Formula  Symmetry  System  Functional  Remark  Result
hexagonal ThRhGa  P$\bar{6}$2m, no. 189  -  PBEsol+SOC  -  Eliashberg coupling constant λ 0.39; relative contribution of the three lowest phonon branches to λ 18 %; T$_{c}$ 0.17 K; anisotropic superconducting transition temperature 0.18 K; Tc (McMillan) 0.20 K; critical temperature T$_{c}$ estimated with the Allen–Dynes equation 0.20 K
TiSnO4  Cm  electrons  r2SCAN+SOC  -  thermoelectric power (TEP) at 600 K with doping of 1e+18 per cubic centimetre -642 uV/K; thermoelectric power (TEP) at 600 K with doping of 1e+19 per cubic centimetre -444 uV/K; thermoelectric power (TEP) at 600 K with doping of 1e+20 per cubic centimetre -253 uV/K; thermoelectric power (TEP) at 600 K with doping of 1e+21 per cubic centimetre -99 uV/K
trigonal Se  P3$_{1}$21, no. 152  -  HSE06+SOC  -  n$_{i}$ at 900 K 8.5e+15 cm⁻³
rhombohedral KDyS$_{2}$  R$\bar{3}$m, no. 166  mobile electrons  hybrid DFT (HSE06)  -  maximum S²σ/τ at 300 K 12 ×10¹⁰ W/(m K² s); maximum S²σ/τ at 600 K 34 ×10¹⁰ W/(m K² s); maximum S²σ/τ at 900 K 62 ×10¹⁰ W/(m K² s)
orthorhombic Ca$_{2}$ZnSb$_{2}$  Cmc2$_{1}$, no. 36  -  r2SCAN and r2SCAN+rVV10  -  maximum Pockels coefficient r$_{max}$ 4.83 pm/V; (n³r)_max 173 pm/V; maximum n³r/ε with ε along the applied field 8.38 pm/V
orthorhombic Ca$_{2}$AgSi$_{3}$  Fmmm, no. 69  mobile electrons  r2SCAN+SOC  The undoped crystal's own electrons and holes change the coefficient by 10 μV/K or more up to 10²⁰ per cm³ at 300 K, up to 10²¹ at 600 K and up to 10²¹ at 900 K, and the second set's often at heavier doping and lower temperature too. Those values hang on the overlap, and on giving electrons and holes the same relaxation time. r2SCAN can close a real gap. HSE06 gives these bands no gap  thermoelectric power (TEP) at 300 K with doping of 1e+18 per cubic centimetre -4 uV/K; thermoelectric power (TEP) at 300 K with doping of 1e+19 per cubic centimetre -4 uV/K; thermoelectric power (TEP) at 300 K with doping of 1e+20 per cubic centimetre -4 uV/K; thermoelectric power (TEP) at 300 K with doping of 1e+21 per cubic centimetre -11 uV/K
PbFCl-type SmOCl  -  at a temperature of 600 K  DFT (r2SCAN)  -  50% thermal conductivity accumulation frequency 87 cm⁻¹; 90% thermal conductivity accumulation frequency 428 cm⁻¹
rhombohedral SrCoF$_{6}$  R$\bar{3}$, no. 148  -  r2SCAN+U  has imaginary modes; without LO-TO splitting  ω$_{max}$(Γ) 627 cm⁻¹
Dy3InN  Pm-3m  -  DFT (r2SCAN)  -  dω_max/dP 8.0 cm-1/GPa; Grüneisen parameter of the highest-frequency mode 1.87; lowest mode Grüneisen parameter γ$_{i}$, excluding modes below 50 cm-1 0.7; B$_{0}$ 96 GPa
orthorhombic BaGa$_{2}$Se$_{4}$  Cccm, no. 66  at a temperature of 300 K  r2SCAN+rVV10  -  κ$_{L}$,a 4.1 W/(m·K); κ$_{L}$,b 1.9 W/(m·K); c-axis lattice thermal conductivity 1.6 W/(m·K)
orthorhombic K$_{5}$Li$_{2}$EuF$_{10}$  Pnma, no. 62  at a temperature of 300 K  DFT (r2SCAN)  -  cubic force at classical thermal amplitudes (% of harmonic) 24; percent 4-phonon contribution to τ⁻¹ of heat-carrying phonons 11; percentage contribution of tunneling to thermal conductivity 48
monoclinic SrBiO$_{2}$(NO$_{3}$)  Cm, no. 8  -  DFT (r2SCAN)  signs depend on the cell's orientation  clamped-ion electro-optic coefficient r$_{21}$ 0.83 pm/V; clamped-ion electro-optic coefficient r$_{42}$ 0.90 pm/V; clamped-ion electro-optic coefficient r$_{33}$ 0.22 pm/V; clamped-ion electro-optic coefficient r$_{23}$ 0.84 pm/V; clamped-ion electro-optic coefficient r$_{62}$ 0.77 pm/V; clamped-ion electro-optic coefficient r$_{13}$ 0.09 pm/V
monoclinic KCeSiS$_{4}$  P2$_{1}$, no. 4  at a temperature of 300 K  r2SCAN+rVV10  -  κ$_{L}$,a 0.93 W/(m·K); κ$_{L}$,b 1.1 W/(m·K); c-axis lattice thermal conductivity 0.66 W/(m·K)
triclinic BaNb$_{2}$F$_{12}$  P1, no. 1  -  DFT (r2SCAN)  -  powder SHG coefficient 0.28 pm/V; d$_{max}$ for E(2ω) ∥ E(ω) 0.52 pm/V; Miller's delta 0.163 pm/V
InMo$_{6}$S$_{8}$ Chevrel phase  -  -  DFT (r2SCAN)  -  closest Mo–S contact distance 2.40 Å; closest In–S contact distance 2.53 Å
tetragonal EuHCl  P4/nmm, no. 129  -  r2SCAN and HSE06  -  frequency of the most intense IR-active phonon 805 cm⁻¹; absolute infrared intensity of the most intense band 1626 km/mol; total intensity of the IR-active modes 2529 km/mol; wavenumber of the highest-lying longitudinal polar phonon 1050 cm⁻¹
GeSi2P4  P-42m  -  hybrid DFT (HSE06)  -  ε$_{∞}$ 11.7; optical refractive index 3.42; birefringence magnitude 0.110; normal-incidence reflectivity from ε$_{∞}$ 0.300; electronic polarizability α$_{e}$ 25.2 Å³ per formula unit
pyrite-type RuSe$_{2}$  -  mobile electrons  HSE06+SOC  -  thermoelectric power (TEP) at 600 K with doping of 1e+18 per cubic centimetre -446 uV/K; thermoelectric power (TEP) at 600 K with doping of 1e+19 per cubic centimetre -252 uV/K; thermoelectric power (TEP) at 600 K with doping of 1e+20 per cubic centimetre -93 uV/K
monoclinic Ba$_{2}$SiSe$_{2}$S$_{2}$  P2$_{1}$/m, no. 11  at a temperature of 300 K  r2SCAN+rVV10  -  50% thermal conductivity accumulation frequency 30 cm⁻¹; 90% thermal conductivity accumulation frequency 151 cm⁻¹
hexagonal BeS  P6$_{3}$mc, no. 186  -  DFT (r2SCAN)  signs depend on the cell's orientation  clamped-ion electro-optic coefficient r$_{33}$ -0.53 pm/V; clamped-ion electro-optic coefficient r$_{13}$ 0.24 pm/V; clamped-ion electro-optic coefficient r$_{51}$ 0.24 pm/V
SrHf(AsO4)2  C2/m  -  DFT (r2SCAN)  has imaginary modes; without LO-TO splitting  ω$_{max}$(Γ) 955 cm⁻¹
Sn7GeO16  Immm  -  DFT (r2SCAN)  without LO-TO splitting  ω$_{max}$(Γ) 785 cm⁻¹
tetragonal SrCuNb$_{2}$O$_{6}$F  I$\bar{4}$m2, no. 119  p-type carriers  r2SCAN+SOC  The undoped crystal's own electrons and holes change the coefficient by 10 μV/K or more up to 10²⁰ per cm³ at 300 K, up to 10²¹ at 600 K and up to 10²¹ at 900 K, and the second set's often at heavier doping and lower temperature too. Those values, of which some even have their sign reversed, hang on the gap, and on giving electrons and holes the same relaxation time. r2SCAN usually makes a gap too narrow. HSE06 gives these bands a gap of 1.28 eV; The holes are so heavy that they may hop rather than move in bands, which the calculation assumes  thermoelectric power (TEP) at 300 K with doping of 1e+18 per cubic centimetre -303 uV/K; thermoelectric power (TEP) at 300 K with doping of 1e+19 per cubic centimetre -217 uV/K; thermoelectric power (TEP) at 300 K with doping of 1e+20 per cubic centimetre 256 uV/K; thermoelectric power (TEP) at 300 K with doping of 1e+21 per cubic centimetre 127 uV/K
α-ZrPt  -  -  DFT (r2SCAN)  has imaginary modes; without LO-TO splitting  ω$_{max}$(Γ) 191 cm⁻¹